Formula	Symmetry	Theory	Result
ScCuCaTe3	#63	r2SCAN+rVV10 shifted to the HSE06 gap	n(0) 3.16; clamped-ion dielectric permittivity ε(∞) 10.0; n(589 nm) 4.02; birefringence Δn at long wavelengths 0.134; Δn(589 nm) 0.616; optical absorption edge at 1 μm⁻¹ (direct transitions only) 1.17 eV
Cr2PdSrO8	#147	r2SCAN shifted to the HSE06 gap	n(0) 2.30; clamped-ion dielectric permittivity ε(∞) 5.29; n(589 nm) 2.51; birefringence Δn at long wavelengths 0.080; Δn(589 nm) 0.154; optical absorption edge at 1 μm⁻¹ (direct transitions only) 2.88 eV
C11H11ClN4O2	Cc	r2SCAN+rVV10 shifted to the HSE06 gap	n(0) 1.80; clamped-ion dielectric permittivity ε(∞) 3.24; n(589 nm) 1.86; birefringence Δn at long wavelengths 0.324; Δn(589 nm) 0.382; Abbe number Vd 18
FeCo2NaF8	#65	r2SCAN+U shifted to the HSE06 gap	n(0) 1.56; clamped-ion dielectric permittivity ε(∞) 2.42; n(589 nm) 1.58; birefringence Δn at long wavelengths 0.035; Δn(589 nm) 0.041; Abbe number Vd 23
VIrPdO6	#163	r2SCAN shifted to the HSE06 gap	n(0) 5.37; clamped-ion dielectric permittivity ε(∞) 28.9; n(589 nm) 2.44; birefringence Δn at long wavelengths 0.566; Δn(589 nm) 0.023; optical absorption edge at 1 μm⁻¹ (direct transitions only) 0.83 eV
SnCs2As2	#72	r2SCAN+rVV10 shifted to the HSE06 gap	n(0) 2.54; clamped-ion dielectric permittivity ε(∞) 6.44; n(589 nm) 3.08; birefringence Δn at long wavelengths 0.317; Δn(589 nm) 0.388; optical absorption edge at 1 μm⁻¹ (direct transitions only) 2.10 eV
Fr2KMo3F12	R-3m	r2SCAN+U shifted to the HSE06 gap	n(0) 1.57; clamped-ion dielectric permittivity ε(∞) 2.46; n(589 nm) 1.59; birefringence Δn at long wavelengths 0.032; Δn(589 nm) 0.034; Abbe number Vd 50
CrSbO2F6	#2	r2SCAN+U+rVV10 shifted to the HSE06 gap	n(0) 1.77; clamped-ion dielectric permittivity ε(∞) 3.15; n(589 nm) 1.82; birefringence Δn at long wavelengths 0.102; Δn(589 nm) 0.127; Abbe number Vd 18
C6H5NO4S	#14	r2SCAN+rVV10 shifted to the HSE06 gap	n(0) 1.85; clamped-ion dielectric permittivity ε(∞) 3.42; n(589 nm) 1.94; birefringence Δn at long wavelengths 0.264; Δn(589 nm) 0.274; Abbe number Vd 11
KPrS2O8	#2	r2SCAN shifted to the HSE06 gap	n(0) 1.67; clamped-ion dielectric permittivity ε(∞) 2.77; n(589 nm) 1.68; birefringence Δn at long wavelengths 0.034; Δn(589 nm) 0.036; Abbe number Vd 71
YTl2KCl6	#14	r2SCAN shifted to the HSE06 gap with spin–orbit coupling	n(0) 1.84; clamped-ion dielectric permittivity ε(∞) 3.39; n(589 nm) 1.89; birefringence Δn at long wavelengths 0.022; Δn(589 nm) 0.024; Abbe number Vd 26
NpLi2K2S4	#12	r2SCAN shifted to the HSE06 gap	n(0) 2.06; clamped-ion dielectric permittivity ε(∞) 4.24; n(589 nm) 2.16; birefringence Δn at long wavelengths 0.160; Δn(589 nm) 0.229; optical absorption edge at 1 μm⁻¹ (direct transitions only) 2.86 eV
Ti2NiO5	#63	r2SCAN+U shifted to the HSE06 gap	n(0) 2.22; clamped-ion dielectric permittivity ε(∞) 4.92; n(589 nm) 2.31; birefringence Δn at long wavelengths 0.114; Δn(589 nm) 0.124; Abbe number Vd 18
Sr2NiUO6	P21/c	r2SCAN+U shifted to the HSE06 gap	n(0) 2.06; clamped-ion dielectric permittivity ε(∞) 4.25; n(589 nm) 2.12; birefringence Δn at long wavelengths 0.013; Δn(589 nm) 0.014; Abbe number Vd 26
orthorhombic perovskite RhSmO3	-	r2SCAN shifted to the HSE06 gap	n(0) 2.62; clamped-ion dielectric permittivity ε(∞) 6.89; n(589 nm) 2.88; birefringence Δn at long wavelengths 0.128; Δn(589 nm) 0.189; optical absorption edge at 1 μm⁻¹ (direct transitions only) 2.66 eV
AlAuS2	#49	r2SCAN+rVV10 shifted to the HSE06 gap	n(0) 2.47; clamped-ion dielectric permittivity ε(∞) 6.12; n(589 nm) 2.68; birefringence Δn at long wavelengths 0.368; Δn(589 nm) 0.626; optical absorption edge at 1 μm⁻¹ (direct transitions only) 2.54 eV